Task: estimate the HSEsol result for La3Mg4Cd4Hf2Ta3O24 (P1).
Answer: average volume per atom 12.1 A^3/atom

Task: estimate the r²SCAN result for the (1 0 2) surface plane of HgIn14Ge6S28 (P1).
Answer: surface energy per unit area 0.30 J/m²